Compound & Symmetry & Theory & Share of the lattice thermal conductivity that is tunnelling between modes at 300 K by the Boltzmann equation in r2SCAN [%] & Ratio of the best direction's lattice thermal conductivity to the worst's at 300 K by the Boltzmann equation in r2SCAN & Lattice thermal conductivity in its worst direction at 300 K by the Boltzmann equation in r2SCAN [W/(m K)] & Mean width of the phonons, as a share of their frequency, at 300 K by the Boltzmann equation in r2SCAN [%] & Mean lattice thermal conductivity at 300 K by the Boltzmann equation in r2SCAN [W/(m K)] \\
\hline
In2 K1 Se3 Te1 Tl1 & P4/mbm, tetragonal & Boltzmann equation in r2SCAN+rVV10 & 25.00 & 1.53 & 0.49 & 3.90 & 0.58 \\